Calculated properties

1. RbCd4P2As (R-3m): BEEF-vdW mean atomic volume 27.4 Å^3/atom
2. La2TaNb3Ir4 (C222): r2SCAN (remark: without LO-TO splitting) highest optical phonon frequency at Γ 273 cm^-1